Calculated properties

formula	symmetry	system	theory	remark	result
titanium-doped Hf0.5Zr0.5O2 in the polar Pca2_1 phase, Ti on 12.5% of cation sites	-	+2% biaxially strained (111) film, disorder represented by a single Hf14Zr14Ti4O64 SQS, concerted polarization flip, polar and spacer layers exchanging roles	r2SCAN+rVV10	not checked against measurements	polarisation switching barrier 31.7 meV per formula unit; ΔE between final and initial polarization states, E_final − E_initial, with dopants kept on their original sites -2.0 meV per formula unit; spontaneous polarisation along c, taken as half the switched charge 39.4 μC/cm²; projection of the spontaneous electric polarisation onto the film normal 22.5 μC/cm²
wolfram	Pm-3n, No. 223	Be diffusion by exchange with a vacancy, replacing tungsten, with a tungsten-site vacancy as its partner	optB86b-vdW on r2SCAN geometries	not checked against measurements	in-plane migration barrier, (001) plane 2.37 eV; upper-bound activation energy for migration in three dimensions 2.49 eV; highest transition-state energy among the impurity hops, referenced to the ground-state impurity–vacancy complex 1.54 eV; vacancy–solute binding energy, positive for attraction 0.02 eV
gaseous Cu(nacnac)(CO)	-	name: carbonyl(N,N'-dimethyl-2,4-pentanediiminato)copper	G0W0@ωB97X-D3(BJ)//ωB97X-D3(BJ)	not checked against measurements	binding energy of occupied level 25, counted from the highest, with levels of like energy grouped 20.9 eV; binding energy of occupied level 26, counted from the highest, with levels of like energy grouped 21.9 eV; binding energy of occupied level 27, counted from the highest, with levels of like energy grouped 22.4 eV; binding energy of occupied level 28, counted from the highest, with levels of like energy grouped 23.4 eV; binding energy of occupied level 29, counted from the highest, with levels of like energy grouped 24.0 eV; binding energy of occupied level 30, counted from the highest, with levels of like energy grouped 27.6 eV
titanium(IV) carbide	Fm-3m, No. 225	K diffusion by exchange with a vacancy, replacing titanium, with a titanium-site vacancy as its partner	RPBE on r2SCAN geometries	the same calculation in r2SCAN missed its lab check; an upper bound; a lower path may be missing	activation energy for diffusion with a frozen-in vacancy concentration 0.59 eV
amorphous phase of InGaZnO4	-	one Ar atom, at one cell's bottleneck, in a ring of 3 Ga, 2 In and 5 O atoms, centred 1.79 Å from the nearest atom of the undisturbed glass, closest contact Ar to O 2.47 Å	rev-vdW-DF2 on r2SCAN+rVV10 geometries	not checked against measurements; a learned potential made the glass; bonds of the glass change; a lower path may be missing	percolation barrier for permeation through the glass, measured from the free gas 4.54 eV; bottleneck energy of the easiest diffusion path through the glass, relative to the most stable site 3.94 eV
gas-phase protolysis Ir(acac)3 + HI → Ir(acac)2I + Hacac	-	Hacac: acetylacetone (enol), acac: acetylacetonate	transition-state theory with Eckart tunneling on PBE0-D3(BJ)//ωB97X-D3(BJ)	the same calculation in ωB97M-V missed its lab check on rates	decadic logarithm of the reaction rate constant in cm³ per molecule per second at 100 °C in the high-pressure limit -26.0; decadic logarithm of the reaction rate constant in cm³ per molecule per second at 200 °C in the high-pressure limit -23.3; decadic logarithm of the reaction rate constant in cm³ per molecule per second at 300 °C in the high-pressure limit -21.5; decadic logarithm of the reaction rate constant in cm³ per molecule per second at 400 °C in the high-pressure limit -20.3
RhAl	Pm-3m	Mn on Rh's site, rich limits set by the pure elements or spontaneous vacancies, ignoring other compounds	r²SCAN	not checked against measurements	Mn impurity formation energy in the Rh-rich limit, referenced to bulk Mn 1.73 eV; Mn impurity formation energy in the Al-rich limit, referenced to bulk Mn -0.05 eV
SiO2 on Si0.75Ge0.25(110) pseudomorphic to Si	-	O atom (bonded to 1 H at 0.97 Å and 2 Si at 1.74 to 1.87 Å; bonded to the added H; 1.0 Å into the amorphous SiO2 from the interface) at interstitial H (charge +1; 1.2 Å into the amorphous SiO2 from the interface) in a stack	PBEsol ΔSCF on HSE06 geometries	atoms' shifts narrowly missed their lab check; one small model of the interface	O 1s chemical shift relative to the same atom in the absence of the defect 3.05 eV; O 1s chemical shift due to initial-state effects, relative to the same atom in the defect-free system 2.88 eV; screening part of the defect-induced O 1s core-level shift (same atom, with vs. without the defect) 0.17 eV
wurtzite-type ZnS with magnesium substituted on 41.7% of the cation sites	-	stress-free, one Zn28Mg20S48 SQS, homogeneous ferroelectric reversal along the path through the layered-hexagonal nonpolar reference	HSE06 on r2SCAN+rVV10 geometries	-	calculated electronic band gap (at the transition state) 2.81 eV
reaction RhCl3* + Si* → RhCl2* + SiCl* on Si-terminated MnP-type RhSi(011) (axes b < a < c) precovered with 12.6 Si per nm²	-	surface cell area 1.58 nm²	RPBE//rev-vdW-DF2	the barrier may be too high, as the path starts above the reactants' lowest state; the surface itself rearranges; the layer rearranges into a higher form than its reference, and a lower one may exist; the search may have missed a lower arrangement of the layer; the clean surface's value is doubtful; further bonds break past the saddle	change in transition-state energy from the clean surface, with both energies relative to the gas 1.43 eV
the aqueous cleavage of the Si-H bond of Si(SiH3)3-H (a cluster model of silicon) by HF2⁻	-	4 further explicit waters, etchant at 1 mol/L, associative path	B3LYP-D4/C-PCM	this method missed its lab check	Gibbs free energy increase at 25 °C between the two points that define the ωB97M-V barrier 100.2 kJ mol⁻¹
reaction HCOOH* → CHOH* + O* on Ru(0001) precovered with 1.3 DMPD per nm²	-	1.59 nm² cell, dmpd: 2,4-dimethylpentadienyl	harmonic transition-state theory on r2SCAN+rVV10//rev-vdW-DF2	the same calculation in rev-vdW-DF2 missed its lab check on clean surfaces' barriers; any barrier to entering the layer is left out	log10(reaction probability per collision from the gas) at 300 °C, site blocking by the layer ignored -2.0